{"compound": "W2IrPt", "space_group": "P4/mmm", "method": "r2SCAN meta-GGA", "density [g/cm³]": 20.73, "mean distance to the nearest neighbour [Å]": 2.737, "lattice constant a [Å]": 3.871, "lattice constant c [Å]": 4.036, "mean distance from the Ir site to its 12 nearest neighbours [Å]": 2.776}
{"compound": "Sr5CaAg4Zn2", "space_group": "C2/m, No. 12", "method": "r2SCAN meta-GGA", "density [g/cm³]": 5.011, "mean distance to the nearest neighbour [Å]": 3.275, "lattice constant a [Å]": 10.88, "lattice constant b [Å]": 7.683, "lattice constant c [Å]": 8.695, "β of the conventional cell [°]": 108.4}
{"compound": "Hf2SnGeO8", "space_group": "Cmm2", "method": "r2SCAN meta-GGA", "density [g/cm³]": 8.060, "mean distance to the nearest neighbour [Å]": 1.977, "lattice constant a [Å]": 6.656, "lattice constant b [Å]": 6.665, "lattice constant c [Å]": 6.283, "mean distance from the Ge site to its 6 nearest neighbours [Å]": 1.920}
{"compound": "TiNb3", "space_group": "P4/nmm, No. 129", "method": "DFT (PBEsol)", "density [g/cm³]": 7.857, "mean distance to the nearest neighbour [Å]": 2.805, "lattice constant a [Å]": 3.269, "lattice constant c [Å]": 12.92, "mean distance from the Nb site to its first shell of neighbours [Å]": 2.960}
{"compound": "AgIn2", "space_group": "P4/nmm, No. 129", "method": "r2SCAN meta-GGA", "density [g/cm³]": 8.198, "mean distance to the nearest neighbour [Å]": 3.041, "lattice constant a [Å]": 3.323, "lattice constant c [Å]": 12.38, "mean distance from the Ag site to its 9 nearest neighbours [Å]": 2.958}
{"compound": "Zr4Si3Ge", "space_group": "Pm", "method": "r2SCAN meta-GGA", "density [g/cm³]": 6.038, "mean distance to the nearest neighbour [Å]": 2.623, "lattice constant a [Å]": 5.338, "lattice constant b [Å]": 3.819, "lattice constant c [Å]": 7.039, "β of the conventional cell [°]": 90.06}
{"compound": "SrAg2PtGe", "space_group": "I4mm, No. 107", "method": "r2SCAN meta-GGA", "density [g/cm³]": 8.915, "mean distance to the nearest neighbour [Å]": 2.644, "lattice constant a [Å]": 4.308, "lattice constant c [Å]": 11.46, "mean distance from the Ag site to its 8 nearest neighbours [Å]": 2.889}
{"compound": "SrMgNH", "space_group": "R3m, No. 160", "method": "HSE06 hybrid DFT", "density [g/cm³]": 3.442, "mean distance to the nearest neighbour [Å]": 2.374, "lattice constant a [Å]": 3.498, "lattice constant c [Å]": 17.34, "mean distance from the Mg site to its 6 nearest neighbours [Å]": 2.444}
{"compound": "HfTaPtSe6", "space_group": "P3m1, No. 156", "method": "r²SCAN+rVV10", "density [g/cm³]": 8.193, "mean distance to the nearest neighbour [Å]": 2.590, "lattice constant a [Å]": 3.651, "lattice constant c [Å]": 18.05, "mean distance from the Ta site to its 6 nearest neighbours [Å]": 2.625}
{"compound": "β-diniobium carbide", "method": "r2SCAN meta-GGA", "density [g/cm³]": 7.795, "mean distance to the nearest neighbour [Å]": 2.188, "lattice constant a [Å]": 5.431, "lattice constant c [Å]": 4.948, "shortest distance from Nb to another atom [Å]": 2.186, "observed": "a = 5.417, c = 4.972 Å (hexagonal); Nb2C (orthorhombic): density = 7.85 g/cm³ (theoretical (fully dense))"}
{"compound": "In6AlAs6P", "space_group": "R3m", "method": "r2SCAN meta-GGA", "density [g/cm³]": 5.207, "mean distance to the nearest neighbour [Å]": 2.579, "lattice constant a [Å]": 4.255, "lattice constant c [Å]": 72.99, "mean distance from the P site to its 4 nearest neighbours [Å]": 2.532}
{"compound": "SiCl4 (silicon tetrachloride)", "space_group": "I-42m, No. 121", "method": "HSE06+D3", "density [g/cm³]": 1.786, "mean distance to the nearest neighbour [Å]": 2.017, "lattice constant a [Å]": 5.575, "lattice constant c [Å]": 10.17, "mean distance from the Cl site to its first shell of neighbours [Å]": 2.017, "observed": "SiCl4 (phase not stated): density = 1.9 g/cm³ (176 K)"}